Calculated properties

We ran r2SCAN ΔSCF on an O atom (neighbours Ga at 1.81 Å (which has 4 O), Zn at 2.01 Å (4 O), In at 2.13 Å (5 O); 2.88 Å from the defect) at an O vacancy (charge 0; the missing O was bonded to 1 In and 2 Ga; nearest metals Ga at 1.5 Å, Ga at 1.7 Å, In at 2.4 Å, In at 3.2 Å and Ga at 3.6 Å) in amorphous InGaZnO$_{4}$ quenched at 3 K/ps (remark: not checked against measurements; a learned potential made the glass) and found that its core-level O 1s binding-energy shift (relative to its element's mean in the defect-free film) is -0.10 eV.